Computed values

Calculations on the (100) surface of CoNiInSb [P21] (4.9 Å film) with DFT (PBEsol) yield a surface energy of 0.93 J/m².
With PET-OMat-S (machine-learned potential), we obtain for a (10-10)-oriented surface of Zr3PtPd2Zn3 [No. 189] (slab thickness = 12.3 Å) a surface energy of 1.62 J/m².
Calculations on a (010)-oriented surface of Mg2Cd2HgS5 [No. 8] (slab thickness = 6.1 Å) with rSCAN (remark: doubtful: it includes the strain energy of another functional's geometry) yield a surface energy of 0.52 J/m².
Calculations on a (11-20)-oriented surface of CrMoCN [No. 156] (slab thickness = 5.6 Å) with DFT-LDA (remark: doubtful: it includes the strain energy of another functional's geometry) yield a surface energy of 2.91 J/m².
With DFT (PBEsol), we obtain for a (010)-oriented surface of Zn5SSe2Te2 [No. 8] (slab thickness = 6.1 Å) a surface energy of 0.39 J/m².
With DFT (PBEsol), we obtain for a (100)-oriented surface of ZrRhCuSi2 [No. 119] (slab thickness = 5.6 Å) a surface energy of 2.36 J/m².
Calculations on a (0001)-oriented surface of MnPt3 [No. 194] (slab thickness = 9.0 Å) with DFT (PBEsol) yield a surface energy of 1.84 J/m².
With GAM, we obtain for the (100) surface of Ga2AlN2P [Imm2] (10.2 Å film) (remark: doubtful: it includes the strain energy of another functional's geometry) a surface energy of 0.80 J/m².
Calculations on the (10-10) surface of MgCN2 [R-3m] (5.6 Å film) with HSE06 hybrid DFT (remark: doubtful: it includes the strain energy of another functional's geometry) yield a surface energy of 1.08 J/m².
With HSE06 hybrid DFT, we obtain for a (110)-oriented surface of PdCu4Zn5 [No. 123] (slab thickness = 4.2 Å) (remark: doubtful: it includes the strain energy of another functional's geometry) a surface energy of 1.13 J/m².
With HSE06 hybrid DFT, we obtain for a (110)-oriented surface of LaYAgZn [No. 99] (slab thickness = 7.7 Å) (remark: doubtful: it includes the strain energy of another functional's geometry) a surface energy of 0.95 J/m².
Calculations on a (110)-oriented surface of La3PdZn [No. 12] (slab thickness = 10.4 Å) with HSE06 hybrid DFT (remark: doubtful: it includes the strain energy of another functional's geometry) yield a surface energy of 0.91 J/m².